DFT results

SnCo2Mn2Ti2Ge (#115) by DFT-PBEsol → mixing energy relative to TiMnCoGe and TiMnCoSn in the F-43m structure 17.69 meV atom⁻¹
Sn3Co4Mn4Ti4Ge (#215) by r2SCAN+rVV10 → mixing energy relative to TiMnCoGe and TiMnCoSn in the F-43m structure 13.53 meV atom⁻¹